DFT results

1. F-43m SiGe containing 7.3×10²⁰ cm⁻³ of Zn_Si defects (3.12% of Si sites), ordered alloy supercell, periodic charge-neutral doping, pristine r2SCAN lattice constants, SOC not included: TASK on r²SCAN geometries (remark: not checked against measurements) free holes per dopant 2
2. monoclinic Ga2O3, C_O–Ge_Ga pair, charge 0, spin 1/2, on the Ga site with 4 O at a mean 1.84 Å and the O site with 3 Ga at a mean 1.87 Å, about C1 symmetry, nucleus: Ge with 3 O at 1.79 to 1.81 Å and 1 C at 1.83 Å, part of the defect, 1.83 Å from the atom with the most spin: HSE06 (remark: the isotropic part lacks core polarization) isotropic ⁷³Ge hyperfine constant 29.6 MHz, b(⁷³Ge) (hyperfine tensor with A∥ = a + 2b) -1.36 MHz